Within HSE06, ordered Si0.125Ge0.875 [P-4m2] (-3% uniaxial strain along [110], other dimensions held) (remark: without LO-TO splitting) is found to have a highest optical phonon frequency at Γ of 417 1/cm.
CaAg4P2 [Cmmm] was studied in HISS (remark: without LO-TO splitting), where its highest optical phonon frequency at Γ equals 434 1/cm.
Within HSE06, BeS4Zn3 [I-42m] (remark: without LO-TO splitting) is found to have a highest optical phonon frequency at Γ of 522 1/cm.
Within PET-MAD-S 1.6 (machine-learned potential), ordered Cd0.25Hg0.75S [P-43m] (on the lattice of MgHg3S4) (remark: without LO-TO splitting) is found to have a highest optical phonon frequency at Γ of 281 1/cm.